transition-state theory on HSE06-D3(BJ)//r2SCAN+rVV10 predicts that the reaction [C11H19O2]* + Mo(CO)6 → [C11H19O2]Mo(CO)5* + CO at a full inhibitor layer of 2,2,6,6-tetramethyl-3,5-heptanedione (enol) (bound by Hthd + OH* → C11H19O2* + H2O; 1.4 per nm²) on a-SiO2 (4.1 OH/nm²) (supercell area 1.45 nm², p_gas = 10 Pa) (remark: not checked against measurements; an unconfirmed saddle; one patch of a glass that a learned potential made; the reference layer relaxed to a lower form; the slab has a lower form; with estimated vibrations) has a log10 of the net rate per site in s⁻¹, ignoring competing reactions (150 °C) of -19.3, a log10 of the net rate per site in s⁻¹, ignoring competing reactions (250 °C) of -15.7 and a log10 of the net rate per site in s⁻¹, ignoring competing reactions (350 °C) of -13.2.